r2SCAN+rVV10 gives (H3O)KSO4 (space group P21/c) a density of 2.38 g/cm³, an energy above competing phases of 19 meV/atom and a cohesive energy of 4.02 eV/atom.